When Ti on the Zn site in wurtzite zinc oxide [#186] (defects of charge +2, no scattering by free electrons or holes, mean over crystal directions) is calculated with r2SCAN + T-matrix and Boltzmann transport (remark: this method missed its lab check on dopants that give free carriers; the defect's scattering is probably a little low), the κL at 300 K with 1 × 10¹⁷ defects/cm³ is 48.1 W/(m K), the kL (300 K, defect conc. 1e18 cm⁻³) is 47.9 W/(m K), the phonon contribution to the thermal conductivity at 300 K with 1 × 10¹⁹ defects per cm³ is 46.4 W/(m K), the kph (300 K, defect conc. 1e20 cm⁻³) is 36.8 W/(m K) and the phonon thermal conductivity at 300 K and a defect density of 1 × 10²¹ cm⁻³ is 17.6 W/(m K). We ran HSE06 (partly with r2SCAN force constants) + T-matrix and Boltzmann transport on Sb on the In site in ZB indium phosphide (electrically neutral) (remark: the same calculation in r2SCAN missed its lab check; from a small supercell, whose images affect the defect strongly; the force constants are rough) and found that its κL at 300 K with 1 × 10¹⁷ defects/cm³ is 68.8 W/(m K), its kL (300 K, defect conc. 1e18 cm⁻³) is 56.7 W/(m K), its phonon contribution to the thermal conductivity at 300 K with 1 × 10¹⁹ defects per cm³ is 36.9 W/(m K), its kph (300 K, defect conc. 1e20 cm⁻³) is 18.3 W/(m K) and its phonon thermal conductivity at 300 K and a defect density of 1 × 10²¹ cm⁻³ is 6.10 W/(m K). When Al on the C site in 4H-silicon carbide [#186] (4H structure, h site of the C sublattice, defect charge -1, 1 × 10^20 defects per cm³, scattering by free carriers omitted, mean over directions) is calculated with HSE06 (partly with r2SCAN force constants) + T-matrix and Boltzmann transport (remark: the same calculation in r2SCAN missed its lab check on dopants that give free carriers; from a small supercell, whose images affect the defect strongly), the lattice thermal conductivity at 300 K with defect scattering from the mass difference only is 408 W/(m K). When S on C's site in C [Fd-3m] (charge +1, 1 unpaired electron, no free-carrier scattering, 1e20 defects/cm³) is calculated with r2SCAN + T-matrix and Boltzmann transport (remark: this method missed its lab check on dopants that give free carriers; leaves out scattering by the defect's spin or reorientation), the lattice contribution to thermal conductivity at 300 K including boundary scattering with Lb = 20 nm is 59.0 W/(m K), the lattice contribution to thermal conductivity at 300 K including boundary scattering with Lb = 100 nm is 147 W/(m K) and the lattice contribution to thermal conductivity at 300 K including boundary scattering with Lb = 1000 nm is 285 W/(m K). When B on the Sn site in rutile tin dioxide (q = -1, B relaxed into a vacancy–B_i-like complex, phonon–electron scattering omitted, n_def = 1 × 10^20 cm^-3, directional avg.) is calculated with r2SCAN + T-matrix and Boltzmann transport (remark: this method missed its lab check on dopants that give free carriers; the defect's scattering is probably a little low), the lattice contribution to thermal conductivity at 300 K including boundary scattering with Lb = 20 nm is 8.72 W/(m K), the lattice contribution to thermal conductivity at 300 K including boundary scattering with Lb = 100 nm is 14.0 W/(m K) and the lattice contribution to thermal conductivity at 300 K including boundary scattering with Lb = 1000 nm is 20.7 W/(m K). We ran r2SCAN + T-matrix and Boltzmann transport on Ca on Ga's site in wurtzite GaN [P63mc] (charge -1, no free-carrier scattering, 1e20 defects/cm³) (remark: this method missed its lab check on dopants that give free carriers; the defect's scattering is probably a little low) and found that its κ_lat perpendicular to c at 300 K is 135 W/(m K) and its c-axis lattice thermal conductivity κL at 300 K is 129 W/(m K). When S on the O site in rutile germanium dioxide (1 × 10²⁰ neutral defects per cubic centimeter) is calculated with HSE06 (partly with r2SCAN force constants) + T-matrix and Boltzmann transport (remark: the same calculation in r2SCAN missed its lab check), the κ_lat perpendicular to c at 300 K is 33.8 W/(m K) and the c-axis lattice thermal conductivity κL at 300 K is 57.4 W/(m K). We ran r2SCAN + T-matrix and Boltzmann transport on substitutional O in diamond cubic silicon [#227] (charge state 0, off-center O resembling a vacancy-interstitial pair, defect density 1e20 cm⁻³) (remark: this method missed its lab check) and found that its lattice contribution to thermal conductivity at 300 K including boundary scattering with Lb = 20 nm is 11.8 W/(m K), its lattice contribution to thermal conductivity at 300 K including boundary scattering with Lb = 100 nm is 19.9 W/(m K) and its lattice contribution to thermal conductivity at 300 K including boundary scattering with Lb = 1000 nm is 27.3 W/(m K).